At the DFT (LDA) level, ordered Bi2Te0.5S2.5 (space group Pmn2_1, orthorhombic) (remark: doubtful: it includes the strain energy of another functional's geometry) shows an energy relative to the composition-weighted average of Bi2S3 and Bi2Te3 in their Pnma forms of 32.79 meV/atom.